DFT results

Within DFT-PBEsol, the band of the O-H stretch of OH bonded to Hf (the 3rd highest in wavenumber of 3 such; one mode per cell) at the reacting site after the step O-Hf(C5H5)(OH)2* + H2O → O-Hf(OH)3* + CpH (earlier: HfCp(NMe2)3 binds at O-H and loses NMe2 as HNMe2, then H2O replaces the grafted group's NMe2 with OH, releasing HNMe2 (twice)) on Q³ α-cristobalite SiO<sub>2</sub>(101) surface (4.9 SiOH nm⁻²) (1.6 nm² per periodic cell) (remark: not checked against measurements; the product may have lower forms) is found to have an infrared intensity I<sub>⊥</sub> (per cell, field perpendicular to the surface plane) of 17 km/mol.